DFT results

compound, method, base-10 logarithm of the forward reaction rate constant in s⁻¹ at 200 °C, base-10 logarithm of the forward reaction rate constant in s⁻¹ at 300 °C, base-10 logarithm of the forward reaction rate constant in s⁻¹ at 400 °C, "log₁₀(k_−1/s⁻¹), reverse step, per site with θ = 1 for each reacting adsorbate, T = 300 °C"
the reaction SiClF* → SiF* + Cl* on Si-terminated Mo3Si(110), harmonic transition-state theory on RPBE//rev-vdW-DF2, 9.4, 10.0, 10.4, 10.4